Simulation summary

At the r2SCAN meta-GGA level, Sr2Co2Si2C in C2/m shows a resistivity × MFP, worst axis of 54.2 ×10⁻¹⁶ Ω m². According to r2SCAN meta-GGA, AgAu4Sb in Cmmm has a resistivity × MFP, worst axis of 13.9 ×10⁻¹⁶ Ω m². At the r2SCAN meta-GGA level, NiAs-type chromium antimonide in P63/mmc shows a resistivity × MFP, worst axis of 32.4 ×10⁻¹⁶ Ω m². At the r2SCAN meta-GGA level, PaPt3 in P63/mmc shows a resistivity × MFP, worst axis of 30.0 ×10⁻¹⁶ Ω m². According to r2SCAN meta-GGA, La3PtSi3 in Imm2 has a resistivity × MFP, worst axis of 139 ×10⁻¹⁶ Ω m² and a current spin polarisation P of 15 %. According to r2SCAN meta-GGA, Ti4RhIr in P4/mmm has a resistivity × MFP, worst axis of 24.4 ×10⁻¹⁶ Ω m². At the r2SCAN meta-GGA level, Pd13Te2 in P-1 shows a resistivity × MFP, worst axis of 20.1 ×10⁻¹⁶ Ω m². According to r2SCAN meta-GGA, BaZnGe in P-6m2 has a resistivity × MFP, worst axis of 219 ×10⁻¹⁶ Ω m².